Ru3PtAl4 (R-3m)
functional: r2SCAN meta-GGA
unscreened Drude plasma energy: 5.82 eV
smallest principal value of unscreened ħω_p: 5.29 eV
first (lowest) plasmon energy: 19.63 eV
solar absorptivity of the opaque material: 44 %
T_lum (film thickness 10 nm): 37 %
energy width ΔE of the hyperbolic window: 0.00 eV

GdIr3B2 (P6/mmm)
functional: r2SCAN meta-GGA
unscreened Drude plasma energy: 3.98 eV
smallest principal value of unscreened ħω_p: 3.78 eV
first (lowest) plasmon energy: 19.31 eV
solar absorptivity of the opaque material: 51 %
T_lum (film thickness 10 nm): 25 %
energy width ΔE of the hyperbolic window: 0.00 eV

YSc3Hf2N6 (C2/m)
functional: r2SCAN meta-GGA
unscreened Drude plasma energy: 5.52 eV
smallest principal value of unscreened ħω_p: 5.32 eV
first (lowest) plasmon energy: 2.08 eV
energy width of the transparent range above the plasmon: 0.80 eV
plasmonic figure of merit −ε′/ε″ at 633 nm: 1.9
solar absorptivity of the opaque material: 39 %

ZrCoPdAl (F-43m)
functional: r2SCAN meta-GGA
unscreened Drude plasma energy: 3.57 eV
first (lowest) plasmon energy: 15.12 eV
solar absorptivity of the opaque material: 51 %
T_lum (film thickness 10 nm): 24 %
mean imaginary dielectric constant ε₂ due to interband transitions at wavelengths of 800 to 2500 nm: 23

BaSrPdAg (F-43m)
functional: r2SCAN meta-GGA
unscreened Drude plasma energy: 4.13 eV
first (lowest) plasmon energy: 1.13 eV
energy width of the transparent range above the plasmon: 0.00 eV
solar absorptivity of the opaque material: 50 %
T_lum (film thickness 10 nm): 31 %
mean imaginary dielectric constant ε₂ due to interband transitions at wavelengths of 800 to 2500 nm: 6.9

Ca4Cu2Ga3 (C2/m)
functional: r2SCAN meta-GGA
unscreened Drude plasma energy: 3.49 eV
smallest principal value of unscreened ħω_p: 2.90 eV
first (lowest) plasmon energy: 11.77 eV
plasmonic figure of merit −ε′/ε″ at 633 nm: 0.81
solar absorptivity of the opaque material: 35 %
T_lum (film thickness 10 nm): 38 %

Mg3Sn5 (P4/mmm)
functional: r2SCAN meta-GGA
unscreened Drude plasma energy: 8.11 eV
smallest principal value of unscreened ħω_p: 5.68 eV
first (lowest) plasmon energy: 13.06 eV
plasmonic figure of merit −ε′/ε″ at 633 nm: 1.5
solar absorptivity of the opaque material: 15 %
T_lum (film thickness 10 nm): 15 %

CaRh2Bi2 (P21/m)
functional: r2SCAN meta-GGA
unscreened Drude plasma energy: 3.53 eV
smallest principal value of unscreened ħω_p: 2.26 eV
first (lowest) plasmon energy: 12.15 eV
plasmonic figure of merit −ε′/ε″ at 633 nm: 0.38
solar absorptivity of the opaque material: 42 %
T_lum (film thickness 10 nm): 38 %

PdPtSb4 (P21/c)
functional: r2SCAN meta-GGA
unscreened Drude plasma energy: 2.19 eV
smallest principal value of unscreened ħω_p: 2.11 eV
first (lowest) plasmon energy: 16.69 eV
solar absorptivity of the opaque material: 42 %
T_lum (film thickness 10 nm): 12 %
energy width ΔE of the hyperbolic window: 0.00 eV

TiTa2B4 (Immm)
functional: r2SCAN meta-GGA
unscreened Drude plasma energy: 4.44 eV
smallest principal value of unscreened ħω_p: 4.20 eV
first (lowest) plasmon energy: 23.40 eV
solar absorptivity of the opaque material: 43 %
T_lum (film thickness 10 nm): 24 %
energy width ΔE of the hyperbolic window: 0.00 eV

Ni3In (Pm-3m)
functional: r2SCAN meta-GGA
unscreened Drude plasma energy: 4.50 eV
first (lowest) plasmon energy: 13.85 eV
plasmonic figure of merit −ε′/ε″ at 633 nm: 0.77
solar absorptivity of the opaque material: 33 %
T_lum (film thickness 10 nm): 29 %
mean imaginary dielectric constant ε₂ due to interband transitions at wavelengths of 800 to 2500 nm: 57

MgPt2 (Cmcm)
functional: r2SCAN meta-GGA
unscreened Drude plasma energy: 4.53 eV
smallest principal value of unscreened ħω_p: 3.84 eV
first (lowest) plasmon energy: 20.50 eV
plasmonic figure of merit −ε′/ε″ at 633 nm: 0.21
solar absorptivity of the opaque material: 37 %
T_lum (film thickness 10 nm): 19 %

Mg2Ag3Ga2 (Immm)
functional: r2SCAN meta-GGA
unscreened Drude plasma energy: 6.79 eV
smallest principal value of unscreened ħω_p: 6.53 eV
first (lowest) plasmon energy: 10.33 eV
plasmonic figure of merit −ε′/ε″ at 633 nm: 1.0
solar absorptivity of the opaque material: 22 %
T_lum (film thickness 10 nm): 22 %

ScZrS3 (P-6c2)
functional: r2SCAN meta-GGA
unscreened Drude plasma energy: 2.84 eV
smallest principal value of unscreened ħω_p: 1.56 eV
first (lowest) plasmon energy: 19.64 eV
onset of interband transitions: 0.66 eV
solar absorptivity of the opaque material: 70 %
T_lum (film thickness 10 nm): 67 %

Hf6Ga2Al (P-62m)
functional: r2SCAN meta-GGA
unscreened Drude plasma energy: 3.36 eV
smallest principal value of unscreened ħω_p: 2.00 eV
first (lowest) plasmon energy: 16.01 eV
solar absorptivity of the opaque material: 45 %
T_lum (film thickness 10 nm): 21 %
energy width ΔE of the hyperbolic window: 0.00 eV

filled skutterudite SrPt4Ge12
functional: r2SCAN meta-GGA
unscreened Drude plasma energy: 3.51 eV
first (lowest) plasmon energy: 17.54 eV
plasmonic figure of merit −ε′/ε″ at 633 nm: 0.08
solar absorptivity of the opaque material: 37 %
T_lum (film thickness 10 nm): 31 %
mean imaginary dielectric constant ε₂ due to interband transitions at wavelengths of 800 to 2500 nm: 56

Pt7InGe2Bi2 (I4/mmm)
functional: r2SCAN meta-GGA
unscreened Drude plasma energy: 4.68 eV
smallest principal value of unscreened ħω_p: 3.17 eV
plasmonic figure of merit −ε′/ε″ at 633 nm: 0.10
solar absorptivity of the opaque material: 34 %
T_lum (film thickness 10 nm): 18 %
energy width ΔE of the hyperbolic window: 0.00 eV

Mg2Ni3Ge2 (R3m)
functional: r2SCAN meta-GGA
unscreened Drude plasma energy: 4.88 eV
smallest principal value of unscreened ħω_p: 4.23 eV
first (lowest) plasmon energy: 16.65 eV
plasmonic figure of merit −ε′/ε″ at 633 nm: 0.32
solar absorptivity of the opaque material: 41 %
T_lum (film thickness 10 nm): 43 %

CaLa2Ni (Cmcm)
functional: r2SCAN meta-GGA
unscreened Drude plasma energy: 2.80 eV
smallest principal value of unscreened ħω_p: 2.11 eV
first (lowest) plasmon energy: 10.77 eV
plasmonic figure of merit −ε′/ε″ at 633 nm: 0.14
solar absorptivity of the opaque material: 42 %
T_lum (film thickness 10 nm): 27 %

Mg7Sb (Fm-3m)
functional: r2SCAN meta-GGA
unscreened Drude plasma energy: 5.61 eV
first (lowest) plasmon energy: 11.97 eV
plasmonic figure of merit −ε′/ε″ at 633 nm: 0.49
solar absorptivity of the opaque material: 24 %
T_lum (film thickness 10 nm): 12 %
mean imaginary dielectric constant ε₂ due to interband transitions at wavelengths of 800 to 2500 nm: 54

Hf2Zr3TiN6 (C2/m)
functional: r2SCAN meta-GGA
unscreened Drude plasma energy: 7.03 eV
smallest principal value of unscreened ħω_p: 6.89 eV
first (lowest) plasmon energy: 3.27 eV
energy width of the transparent range above the plasmon: 0.00 eV
plasmonic figure of merit −ε′/ε″ at 633 nm: 4.3
solar absorptivity of the opaque material: 16 %

Y2Pt3GaGe4 (P-4m2)
functional: r2SCAN meta-GGA
unscreened Drude plasma energy: 4.13 eV
smallest principal value of unscreened ħω_p: 2.25 eV
first (lowest) plasmon energy: 16.07 eV
solar absorptivity of the opaque material: 45 %
T_lum (film thickness 10 nm): 25 %
energy width ΔE of the hyperbolic window: 0.00 eV

Ca4InAl (C2/c)
functional: r2SCAN meta-GGA
unscreened Drude plasma energy: 2.49 eV
smallest principal value of unscreened ħω_p: 0.70 eV
first (lowest) plasmon energy: 10.35 eV
plasmonic figure of merit −ε′/ε″ at 633 nm: 0.89
solar absorptivity of the opaque material: 36 %
T_lum (film thickness 10 nm): 42 %

HoTl3 (Pm-3m)
functional: r2SCAN meta-GGA
unscreened Drude plasma energy: 6.60 eV
first (lowest) plasmon energy: 10.85 eV
plasmonic figure of merit −ε′/ε″ at 633 nm: 1.1
solar absorptivity of the opaque material: 23 %
T_lum (film thickness 10 nm): 24 %
mean imaginary dielectric constant ε₂ due to interband transitions at wavelengths of 800 to 2500 nm: 50